First-principles data

Task: estimate the r²SCAN+rVV10 result for AlBNP [C2/m].
Answer: electron band mass 0.56 m_e

Task: estimate the PBEsol result for rhombohedral RbIF6 [#166] (remark: doubtful).
Answer: electron band mass 2.60 m_e

Q: What does PBEsol give for scheelite-type CaMoO4 (+2.25% shear strain between [110] and [001])?
A: The electron band mass is 2.68 m_e.

Q: What does HSE06+D3 give for CH2N4 [P1]?
A: The electron band mass is 1.79 m_e.

Q: What does r²SCAN+rVV10 give for C10H3Br2Cl2IN2 [P1] (at 2 GPa) (remark: doubtful)?
A: The electron band mass is 2.87 m_e.

Q: What does TASK give for tetragonal Al2Se3 [#109]?
A: The electron band mass is 0.39 m_e.

Task: estimate the HSE06+D3 result for CO2 [Pnma].
Answer: electron band mass 0.73 m_e

Q: What does WC give for Al2SnSe [I-42d]?
A: The electron band mass is 0.08 m_e.

Task: estimate the PBEsol result for MnSbS2Br [C2/m] (remark: doubtful: the gap is so narrow that the bands may be inverted).
Answer: electron band mass 0.94 m_e

Task: estimate the v2-sregTM result for tetragonal pentaerythritol (C5H12O4).
Answer: electron band mass 0.84 m_e

Task: estimate the r2SCAN result for trigonal CaSnSeO6 [#149].
Answer: electron band mass 0.48 m_e

Task: estimate the r2SCAN result for monoclinic K2Ge2Br4ICl [#6] (remark: doubtful).
Answer: electron band mass 0.37 m_e

Task: estimate the v2-sregTM result for CuInC4N4 [P-43m].
Answer: electron band mass 2.21 m_e

Task: estimate the r²SCAN+D3(BJ) result for tetragonal SeO3 [#114] (at 6 GPa).
Answer: electron band mass 0.53 m_e

When unstrained ZnTe (phase not stated) is measured, the electron mass is 0.122 m_e (3.5 K, cyclotron resonance).
Q: What does TASK give for hexagonal ZnTe [#186] (-2.4% biaxial strain in the (10-10) plane)?
A: The electron band mass is 0.22 m_e.

Task: estimate the AM05 result for Y2ScInN4 [I-4m2].
Answer: electron band mass 0.30 m_e

Task: estimate the LDA result for ZrTiO4 [P-421m] (+1% uniaxial strain along [001]) (remark: doubtful).
Answer: electron band mass 1.14 m_e

Q: What does PBEsol give for Ag2YGaGeO6 [C2]?
A: The electron band mass is 0.48 m_e.

Q: What does r²SCAN+D3(BJ) give for triclinic C4H10Se [#1] (+0.5% biaxial strain in the (010) plane) (remark: doubtful)?
A: The electron band mass is 1.08 m_e.

Q: What does TASK give for rhombohedral Rb3K2LiSb2 [#166]?
A: The electron band mass is 0.28 m_e.

Q: What does r²SCAN+D3(BJ) give for In7GaSe5S3 [P3m1]?
A: The electron band mass is 0.20 m_e.

Q: What does r2SCAN give for monoclinic Al5P2AsSb2 [#9] (remark: doubtful)?
A: The electron band mass is 0.32 m_e.

Q: What does rVV10 give for monoclinic C2H12B2N2 [#14] (remark: doubtful)?
A: The electron band mass is 1.36 m_e.

Q: What does PBEsol give for cubic Y2Si2O7 [#227]?
A: The electron band mass is 1.20 m_e.